With DFT (PBEsol), we obtain for Ca4Nb4Sn3Ge in Amm2, no. 38 a calculated energy gap of 0.00 eV. With DFT (r2SCAN), we obtain for Cu2HfSe2S in P21/m, no. 11 a calculated energy gap of 0.64 eV.